Computed values

HSE run on α-alumina, defect pair of a F substitutional on O and a H interstitial, charge -1, spin 1/2, about C1 symmetry, nucleus: Al with 1 F at 1.82 Å and 5 O at 1.91 to 2.06 Å, 2.66 Å from the atom with the most spin (remark: this charge is never the stable one) finished: quadrupole coupling eQVzz/h of ²⁷Al = 3.62 MHz, field-gradient asymmetry η = 0.50, net spin on the atom (in its Voronoi cell) = 0.154 electrons, net s spin on the atom (in its PAW sphere) = 0.044 electrons, net p spin on the atom (in its PAW sphere) = 0.035 electrons, net d spin on the atom (in its PAW sphere) = 0.014 electrons
DD-PBE0 on HSE06 geometries run on aluminum nitride, Cl substitutional on N, charge -1, spin 1/2, about Cs symmetry, nucleus: Al with 3 N at 1.88 to 1.97 Å and 1 Cl at 2.36 Å, 2.94 Å from the atom with the most spin, mean of 2 alike finished: quadrupole coupling eQVzz/h of ²⁷Al = 8.09 MHz, net spin on the atom (in its Voronoi cell) = 0.141 electrons